Compound  System  Theory  Remark  Interfacial O–Mo contact density (O in the film, Mo in the electrode) [per nm²]  d_min(O_film–Mo_electrode) [Å]  ⟨d⟩ of O(film)–Mo(electrode) contacts [Å]  Interfacial Hf–Mo contact density (Hf in the film, Mo in the electrode) [per nm²]  d_min(Hf_film–Mo_electrode) [Å]  ⟨d⟩ of Hf(film)–Mo(electrode) contacts [Å]
shorted FeCAP made of (001)-oriented Pca21 Hf₀.₅Zr₀.₅O₂ and Mo(110) electrodes  8 cation planes thick, ordered alloy, bcc Mo strained to fit the film, abrupt single-domain model, polarization counted from cubic fluorite, with 1/2 O added for each outermost cation at its top interface, polarized away from the top interface, at the interface that the polarization points toward  r²SCAN+rVV10  not checked against measurements; the film reconstructed here  11.4  2.11  2.18  13.9  2.78  3.27